At the r2SCAN level, substitutional Se on the Si site at the interstitial-type Frank partial dislocation in silicon (Si) in Fd-3m (Burgers vector 1/3⟨111⟩, line along ⟨110⟩, fault plane (111), core structure: 5/7 ring, with every atom fourfold, one defect per 15.4 Å of line) (remark: not checked against measurements) shows a transition level above the bulk valence band (+2/+1, in the bulk) of 0.23 eV and a transition level above the bulk valence band (+1/0, in the bulk) of 0.58 eV. According to HSE06 on r2SCAN geometries, chromium on the silicon sublattice at the Si core of a basal 90° Shockley partial in silicon carbide (SiC) in P6_3mc (4H polytype, Burgers vector 1/3⟨1-100⟩, line along ⟨11-20⟩, glide plane (0001), core structure: glide set, with the single-period reconstruction, one defect per 12.3 Å of line) (remark: not checked against measurements) has a transition level above the bulk valence band (-1/-2, in the bulk) of 3.04 eV.